Computed values

single zirconium atom on the (111) face of silver / RPBE (remark: the same calculation in r2SCAN+rVV10 missed its lab check on barriers) / lowest-barrier direction's hop activation energy: 0.022 eV